Computed values

Calculations on an excess W atom in non-crystalline Si2N2O (q = +3, average of the lowest-energy sites of the cells) with DFT (r2SCAN) (remark: this method missed its lab check; a learned potential made the glass; the guest binds to a flaw of the glass in some cells) yield a shortest W–X distance (X = any atom) of 1.83 Å.
With DFT (r2SCAN), we obtain for W dopant on the Ge lattice site at the Shockley partial with 90° between its line and Burgers vector in Ge (germanium) [Fd-3m] (Burgers vector 1/6⟨112⟩, line along ⟨110⟩, glide plane (111), core structure: glide set, with the double-period reconstruction, one defect per 16.1 Å of line) a dNN(W) at the dislocation core, q = -1 of 2.39 Å, a Löwdin Q(W), core site, charge state -1 of 0.42 e, a Hirshfeld moment on the W atom at the dislocation core (q = -1) of 0.81 μB, a separation between the most favourable binding site and the centre of the dislocation core in charge state -1 of 0.2 Å and an excess Voronoi volume of its most stable site in the clean dislocation core, for charge state -1 of 2.6 %.
Calculations on an extra W atom in amorphous GeSe (charge +2, mean over cells' lowest sites) with DFT (r2SCAN) (remark: this method missed its lab check; a learned potential made the glass; charge or spin leaves the guest in some cells; an electronic state is unsure) yield a shortest W–X distance (X = any atom) of 2.48 Å.
Calculations on an interstitial tungsten impurity in amorphous hydrogenated carbon (a-C:H, 36% H) (q = 0, average of the lowest-energy sites of the cells) with DFT (r2SCAN) (remark: this method missed its lab check; the glass is a bond-switching model; an electronic state is unsure) yield a shortest W–X distance (X = any atom) of 2.06 Å.
Calculations on an excess W atom in non-crystalline Si3N4 (q = +4, average of the lowest-energy sites of the cells) with DFT (r2SCAN) (remark: this method missed its lab check; a learned potential made the glass; the guest binds to a flaw of the glass in some cells) yield a shortest W–X distance (X = any atom) of 1.96 Å.